Calculated properties

r²SCAN gives SrHfSi2O7 (P2_1/c) an elastic stiffness C44 of 98.6 GPa, an elastic stiffness C55 of 43.8 GPa, an elastic stiffness C66 of 58.4 GPa, an elastic stiffness C15 of -10.5 GPa, an elastic stiffness C25 of -5.1 GPa and an elastic stiffness C35 of 2.7 GPa.
r2SCAN+rVV10 gives TlNpCl5 (C2/c) a formation energy relative to the convex hull of 44 meV/atom, a cohesive energy of the solid of 3.88 eV/atom, a theoretical density of 4.95 g/cc and a formation energy per atom including spin-orbit coupling of -1.871 eV/atom.
r²SCAN gives La3Zn4Ge4 (C2/m) a mean Bader charge on lanthanum atoms of 1.46 e, a mean Bader charge on zinc atoms of -0.15 e and a mean Bader charge on germanium atoms of -0.95 e.
r2SCAN+rVV10 predicts that CsInBr3 (P-1) has a Cs 5p orbital occupancy per atom of 6.0, a mean energy of the filled cesium 5p states measured from the valence band edge of -6.77 eV, an In 5s orbital occupancy per atom of 1.1, a mean energy of the filled indium 5s states measured from the valence band edge of -4.53 eV, an In 5p orbital occupancy per atom of 1.5 and a Br 4p orbital occupancy per atom of 5.5.